Calculated properties

| formula | symmetry | case | method | remark | result |
|---|---|---|---|---|---|
| ZrGeO4 | P21/m | - | DFT (PBE) | doubtful | hole conductivity effective mass (directional harmonic mean) 2.752 m_e |
| vacancy-ordered double perovskite K2PtBr6 | Fm-3m | - | DFT (PBEsol) | doubtful | hole conductivity effective mass (directional harmonic mean) 1.007 m_e |
| monoclinic Ta<sub>3</sub>NbN<sub>4</sub>O<sub>4</sub> | Cm | +3% biaxial strain in the (001) plane | mBJ | doubtful | hole conductivity effective mass (directional harmonic mean) 1.532 m_e |
| rhombohedral Sc<sub>3</sub>BiO<sub>6</sub> | R32 | R3 order with 38% unlike pairs | DFT (PBEsol) | - | hole conductivity effective mass (directional harmonic mean) 6.668 m_e; total energy with respect to the R3 configuration with 50% unlike-atom pairs 3.504 meV/atom |
| triclinic Ca<sub>2</sub>MgH<sub>4</sub>Sb<sub>2</sub>O<sub>10</sub> | P-1 | - | DFT-LDA | doubtful | hole conductivity effective mass (directional harmonic mean) 4.375 m_e |
| trigonal PbZnI<sub>4</sub> | P3m1 | on the lattice of PbCdI4 | PBE+D3(BJ) | - | hole conductivity effective mass (directional harmonic mean) 0.811 m_e |
| HfSnTe2Se2 | C2 | -1.5% uniaxial strain along [100] | DFT (PBE) | doubtful | hole conductivity effective mass (directional harmonic mean) 0.696 m_e |
| trigonal In<sub>5</sub>GaSe<sub>5</sub>S | P3m1 | - | PBE+D3(BJ) | doubtful: the gap is so narrow that the bands may be inverted | hole conductivity effective mass (directional harmonic mean) 0.097 m_e |
| monoclinic MgZnO<sub>2</sub> | Pm | -2.25% biaxial strain in the (001) plane, other dimensions held | DFT-LDA | - | hole conductivity effective mass (directional harmonic mean) 1.107 m_e |
| tetragonal PZT 50/50 | P4/mmm | - | DFT (PBE) | - | hole conductivity effective mass (directional harmonic mean) 0.445 m_e |
| trigonal ScYAl<sub>2</sub>O<sub>6</sub> | P-3m1 | - | optB88-vdW | - | hole conductivity effective mass (directional harmonic mean) 1.188 m_e |
| orthorhombic Sn<sub>2</sub>GeSiO<sub>8</sub> | Cmm2 | - | WC | - | hole conductivity effective mass (directional harmonic mean) 1.524 m_e |
| trigonal CaMg<sub>2</sub>Sb<sub>2</sub> | P-3m1 | - | DFT (PBE) | - | hole conductivity effective mass (directional harmonic mean) 0.213 m_e; Voigt–Reuss–Hill shear modulus 25.88 GPa; VRH Young's modulus 63.84 GPa; elastic stiffness constant C<sub>11</sub> 78.17 GPa; elastic stiffness constant C<sub>12</sub> 27.31 GPa |
| GeBi3SbS7 | P3m1 | - | GLLB-SC | - | hole conductivity effective mass (directional harmonic mean) 0.462 m_e |
| tetragonal Ba<sub>2</sub>TiSnO<sub>6</sub> | P4/mmm | +1.5% uniaxial strain along [100] | DFT (PBEsol) | doubtful | hole conductivity effective mass (directional harmonic mean) 1.092 m_e |
| rhombohedral CaAl<sub>2</sub>ZrO<sub>6</sub> | R32 | - | DFT (PBE) | - | hole conductivity effective mass (directional harmonic mean) 0.982 m_e |